| Crystal | System | Method | Remark | ΔE vs. the stoichiometric interface (ref. N2, 0 K, uncorrected) [eV per N added] |
|---|---|---|---|---|
| wurtzite Al0.67Sc0.33N(0001) capacitor with short-circuited W(110) electrodes | 8 cation planes thick, ordered alloy with zigzag chains of the rarer cation, bcc W strained to fit the film, abrupt single-domain model, with 1/3 N added for each outermost cation at its top interface, polarized toward the top interface | r2SCAN+rVV10 | not checked against measurements; includes any change in the interface's reconstruction | -2.30 |
| wurtzite-structured Al0.67Sc0.33N(0001) thin film with ruthenium (0001) top and bottom electrodes shorted together | 8 cation planes thick, ordered alloy with zigzag chains of the rarer cation, hcp Ru strained to fit the film, abrupt single-domain model, with 2/3 N added for each outermost cation at its top interface, polarized away from the top interface | PBEsol on r2SCAN+rVV10 geometries | not checked against measurements; includes any change in the interface's reconstruction | 0.50 |
| ferroelectric Pca2_1 ZrO2(001) film sandwiched between W(110) electrodes under short-circuit conditions | 8 cation planes thick, bcc W strained to fit the film, abrupt single-domain model, polarization counted from cubic fluorite, with 1/2 N added for each outermost cation at its top interface, polarized away from the top interface | LDA on r2SCAN+rVV10 geometries | not checked against measurements; includes any change in the interface's reconstruction | -2.54 |